SrCaAl4Po8 [P422, #89] by TASK → computed band gap 2.16 eV
Ba3Pd2Ga2 [Immm, #71], (1 0 0) surface plane, 10.9-Å-thick slab by HSE12 → computed band gap 0.00 eV
FrSnAs [P63mc, #186] by HSE06 hybrid DFT → computed band gap 0.49 eV
TiSiGe [Fdd2, #43] by DFT (PBEsol) → computed band gap 0.00 eV